DFT results

complex of one oxygen vacancy and one added nitrogen atom near the boundary between an amorphous Al2O3 film and bixbyite-phase In2O3(001), 2.4 Å inside the bixbyite In2O3 layer, measured from interface 1
functional: DFT-r2SCAN
remark: one site in one model; a metastable level in HSE06; includes a wider rearrangement of the stack; the same calculation in HSE06 missed its lab check
ε(+2/+1) relative to the valence band maximum of bixbyite In2O3: 0.93 eV